| Crystal | Case | Theory | Remark | log10 of the reactive uptake coefficient at 300 °C, excluding site blocking by the layer |
|---|---|---|---|---|
| reaction Ru(CH2CHCHCH2)(PhEt)* → Ru(PhEt)* + CH2CHCHCH2* on Ru(0001) precovered with 7.5 CO per nm² | 1.59 nm² cell, PhEt: ethylbenzene | harmonic transition-state theory on optB88-vdW//rev-vdW-DF2 | the same calculation in rev-vdW-DF2 missed its lab check on clean surfaces' barriers; a lower path may have been missed; only an estimate, as no saddle converged; may be too fast, as any rise to the separated fragments isn't counted | -0.1 |
| splitting of surface-bound HCOOH into surface-bound CHOH and O on the molybdenum (321) surface already carrying 2.4 cyclopentadienyl ligands per square nanometer | surface cell area 1.67 nm² | harmonic transition-state theory on rev-vdW-DF2 | this method missed its lab check on clean surfaces' barriers; the layer has a lower arrangement that the search missed; any barrier to entering the layer is left out | 0.0 |
| Ru(CO)5* → Ru(CO)4* + CO* on RuAl(100) with Al termination and a CO precoverage of 6.2 per nm² | surface cell area 1.61 nm² | harmonic transition-state theory on RPBE//rev-vdW-DF2 | any barrier to entering the layer is left out; may be too fast, as any rise to the separated fragments isn't counted | -8.3 |
| dissociation of adsorbed Si2H6 into SiH3SiH2* and H* on the Ru/Si-terminated (110) surface of CsCl-type RuSi at a Cl precoverage of 7.2 nm⁻² | surface cell area 0.97 nm² | harmonic transition-state theory on optB88-vdW//rev-vdW-DF2 | the same calculation in rev-vdW-DF2 missed its lab check on clean surfaces' barriers; the surface itself rearranges; the layer rearranges into a higher form than its reference, and a lower one may exist; any barrier to entering the layer is left out | 0.0 |